Simulation summary

transition-state theory on optB88-vdW//r2SCAN+rVV10 gives the reaction O-H* + Hf(NMe2)4 → O-Hf(NMe2)3* + HNMe2 (Hf(NMe2)4 = tetrakis(dimethylamido)hafnium) at a full inhibitor layer of phenylphosphonic acid (bound by PhPO3H2 + OH* → PC6H5O3* + H* + H2O; 3.3 per nm²), less one molecule per cell, on amorphous HfO2 with 6.7 OH per nm² (1.19 nm² cell, gas at 10 Pa) (remark: not checked against measurements; one patch of a glass that a learned potential made; with estimated vibrations) a decadic logarithm of the rate coefficient in s⁻¹ for reaction out of the adsorbed state at 250 °C of 5.1.
transition-state theory on r2SCAN+rVV10 predicts that the reaction O-H* + Ru(EtCp)(NC4H4) → O-Ru(NC4H4)* + EtCpH (Ru(EtCp)(NC4H4) = (ethylcyclopentadienyl)(pyrrolyl)ruthenium) on methylated amorphous SiO2 (a model of SiOCH), with 2.8 Si-CH3 and 1.4 OH per nm² (1.45 nm² cell, gas at 10 Pa) (remark: this method missed its lab check on sticking probabilities; a lower path may exist; one patch of a glass that a learned potential made; the slab may have a lower form) has a decadic logarithm of the rate coefficient in s⁻¹ for reaction out of the adsorbed state at 250 °C of -10.0.
transition-state theory on optB88-vdW//r2SCAN+rVV10 predicts that the reaction [C4H9S]* + Hf(MeCp)2Me(OMe) → Me* + [C4H9S]Hf(MeCp)2(OMe) (Hf(MeCp)2Me(OMe) = methoxo(methyl)bis(methylcyclopentadienyl)hafnium) at a full inhibitor layer of butanethiol (bound by BuSH → C4H9S* + ½ H2; 6.1 per nm²), less one molecule per cell, on clean tungsten (110) surface (1.48 nm² slab cell, gas phase at 10 Pa) (remark: not checked against measurements; from a constrained structure, not a true saddle; the reference layer relaxed to a lower form; with estimated vibrations) has a decadic logarithm of the rate coefficient in s⁻¹ for reaction out of the adsorbed state at 250 °C of -41.8.
transition-state theory on optB88-vdW//r2SCAN+rVV10 predicts that the reaction [C6H5N]H* + SiH2(NEt2)2 → [C6H5N]SiH2(NEt2)* + HNEt2 (SiH2(NEt2)2 = bis(diethylamino)silane) at a full inhibitor layer of aniline (bound by aniline → C6H6N* + ½ H2; 5.4 per nm²), less one molecule per cell, on bare Cu(111) (1.48 nm² cell, gas at 10 Pa) (remark: not checked against measurements; a higher saddle may lie on the way; an unconfirmed saddle; with estimated vibrations) has a decadic logarithm of the rate coefficient in s⁻¹ for reaction out of the adsorbed state at 250 °C of -11.3.